Calculations on a neutral Si vacancy (site 2 of 2) in MoSi3C4 in Pmm2 (32-atom cell, from the pure elements) with PET-OMAD-S (machine-learned potential) yield a formation energy of 4.99 eV.
Calculations on a neutral vacant Ge site in ordered Ge0.125Si0.875 in #31 (32-atom cell, Si-rich) with DFT (PBEsol) yield a formation energy of 2.96 eV.
With OFR2, we obtain for a neutral Hf-on-Pd antisite in Hf2ZrPd4Si4 in C2/m (33-atom cell) a calculated gap between filled and empty levels of 0.000 eV.
Calculations on In3PAsSb in Pm with r2SCANh (remark: doubtful) yield a calculated widest gap near the Fermi level of 0.216 eV and a calculated gap between filled and empty levels of 0.216 eV.
With DFT (r2SCAN), we obtain for Fe incorporated on the Ni sublattice in eta-Ni2Ti4O (1 in 8) a substitution energy of 0.76 eV.
With hybrid DFT (HSE06), we obtain for the Mo4W2Nb (100) surface in #107 (7.9 Å film) a work function of 3.92 eV.
Calculations on vanadium incorporated on the Cr sublattice in Au2Pd3Cr in #10 (1 in 4) with DFT (PBEsol) yield a lattice constant a of 3.959 Å, a lattice constant b of 3.849 Å, a lattice constant c of 6.279 Å, a mean distance from the doped site to its 12 nearest neighbours of 2.740 Å and a change in volume per atom of -0.223 %.
With r2SCAN-L, we obtain for a neutral vacant Al site (next to 8 Al, 3 Nb and 1 W) in Al12WNb2Ti in #35 (48-atom cell) a density of states within about 0.4 eV of the Fermi level of 0.283 states/eV per atom.
With hybrid DFT (HSE06), we obtain for the MoBaO4 (001) surface in #11 (14.9 Å film) a calculated band gap of 5.68 eV. In the lab, bulk MoBaO4 (scheelite, I41/a) shows an optical gap of 4.3 eV (powder, solid-state synthesis at 900 C, crystallite size 154 nm, UV-Vis absorption).
Calculations on Zn2Ir2LaB in #123 with DFT-LDA yield a density of states within about 0.4 eV of the Fermi level of 0.309 states/eV per atom.
With DFT (r2SCAN), we obtain for W incorporated on the Ti sublattice in tetragonal TiSrO3 (1 in 8) a calculated gap between filled and empty levels of 0.000 eV.
With DFT-LDA, we obtain for Ag incorporated on the Mg sublattice in MnMgP in #129 (1 in 8) a density of states within about 0.4 eV of the Fermi level of 0.562 states/eV per atom, a spin polarisation near the Fermi level of -4.41 %, a net spin moment of the cell of 15.12 μB and a largest spin moment on one atom of 1.887 μB.
Calculations on a neutral K interstitial in trigonal BaSi2 in P-3m1 (54-atom cell) with AM05 (remark: doubtful: the cells may differ in a second way, such as a distortion that only some of them made, so their differences needn't come from the stated change) yield a density of states within about 0.4 eV of the Fermi level of 0.336 states/eV per atom.
With DFT (PBEsol), we obtain for the CuPt2Hf (100) surface in #139 (5.9 Å film) a density of states within about 0.2 eV of the Fermi level of 0.901 states/eV per atom.
Calculations on BiSbSSe2 in #6 with BEEF-vdW yield a highest zone-centre vibration of the computed cell of 239.2 cm⁻¹ and an energy of mixing from Sb2SSe2 and Bi2SSe2 in the R3m structure of 0.632 meV/atom.
With hybrid DFT (HSE06), we obtain for InSc4SeS2 in #10 a calculated band gap of 0.00 eV.
Calculations on the InAgLaMg (110) surface in #216 (5.1 Å film) with r2SCAN+SOC yield a calculated band gap of 0.00 eV.
Calculations on a neutral vacant Sr site in In5Sr in #216 (24-atom cell, In-rich) with r2SCAN+rVV10 yield a formation energy of 0.99 eV.
Calculations on Se incorporated on the S sublattice in CuY2S2Te2O14 in #2 (1 in 6) with HISS yield a calculated gap between filled and empty levels of 5.186 eV, a net spin moment of the cell of 3 μB and a largest spin moment on one atom of 0.800 μB.
With DFT (r2SCAN), we obtain for W incorporated on the Ti sublattice in TaNb2TiC4 in #123 (25% W) a density of states within about 0.4 eV of the Fermi level of 0.336 states/eV per atom.
Calculations on the AuAgS2 (010) surface in #12 (5.4 Å film) with MVS yield a work function of 5.41 eV.
With DFT (PBEsol), we obtain for a neutral vacant Nb site (site 3 of 3) in NbTaCN in #156 (48-atom cell) a density of states within about 0.4 eV of the Fermi level of 0.347 states/eV per atom.
Calculations on the TlOsO3 (11-20) surface in #148 (5.4 Å film) with HISS yield a calculated smallest direct gap of 0.687 eV.
With DFT (r2SCAN), we obtain for a slab cut parallel to the (110) plane of Ni2PdFe2Mn (about 7 Å thick) a density of states within about 0.2 eV of the Fermi level of 0.597 states/eV per atom, a spin polarisation near the Fermi level of -53.65 % and a largest spin moment on one atom of 4.292 μB.
Calculations on Ti4SiC2S in Amm2 with DFT-LDA yield a density of states within about 0.4 eV of the Fermi level of 0.364 states/eV per atom.
Calculations on Al3Ni2Nb in #123 with DFT (PBEsol) yield a bulk modulus of 166 GPa.
Calculations on As incorporated on the Se sublattice (next to 4 Mg) in ordered Mg0.4Hg0.2Zn0.4Se in #119 (1 in 25) with PBE0 yield a net spin moment of the cell of 1 μB and a largest spin moment on one atom of 0.319 μB.
With DFT (r2SCAN), we obtain for the InAuZr (11-20) surface in #186 (6.9 Å film) a surface energy of 1.61 J/m².
Calculations on Y5SiSe5 in #12 with SevenNet-l3i5 (machine-learned potential) yield a bulk modulus of 61 GPa.
With DFT (r2SCAN), we obtain for ordered Cd0.5Hg0.5S0.5Se0.5 in #156 a formation energy of -0.51 eV per atom.
Calculations on Rh6Nb7 in #166 with DFT (PBEsol) yield a formation energy of -0.38 eV per atom.
With DFT (r2SCAN), we obtain for a neutral vacant Hf site in Co4VHf in #216 (24-atom cell) a density of states within about 0.4 eV of the Fermi level of 0.989 states/eV per atom, a spin polarisation near the Fermi level of -23.17 % and a largest spin moment on one atom of 1.870 μB.